Computed values

CaMgP2O7 [P-1], Ca vacancy; r2SCAN with HSE06 band edges; number of singly occupied orbitals in the -1 charge state: 1; number of singly occupied orbitals in the -2 charge state: 0.00